Calculated properties

SiGe (F-43m) with Mn on 3.12% of the Ge sites (7.3×10²⁰ cm⁻³), ordered alloy, periodic array of neutral dopants, at the undoped r2SCAN lattice, no spin-orbit coupling
functional: TASK on r2SCAN geometries
remark: not checked against measurements; its carriers are neither clearly free nor bound; the valence band edge is ill-defined
mean energy of the minority-spin Mn d level in the conduction band (above the valence band edge): 1.88 eV
bottom of the minority-spin Mn d level in the conduction band (above the valence band edge): 1.08 eV
top of the minority-spin Mn d level in the conduction band (above the valence band edge): 2.71 eV
filling of the minority-spin Mn d level in the conduction band: 0.0 %
share on Mn of the minority-spin Mn d level in the conduction band: 43 %